Simulation summary

strontium nickel copper phosphide (Sr₃Ni₂Cu₂P₄) (P-3m1) / r2SCAN meta-GGA / strontium 4d density of states at the Fermi energy per eV per strontium atom 0.22 / nickel 3d density of states at the Fermi energy per eV per nickel atom 0.56 / copper 3d density of states at the Fermi energy per eV per copper atom 0.12 / phosphorus 3p density of states at the Fermi energy per eV per phosphorus atom 0.32
Cu₂PS₃ (Imm2) / r2SCAN meta-GGA / copper 3d density of states at the Fermi energy per eV per copper atom 0.21 / phosphorus 3p density of states at the Fermi energy per eV per phosphorus atom 0.11 / sulfur 3p density of states at the Fermi energy per eV per sulfur atom 0.15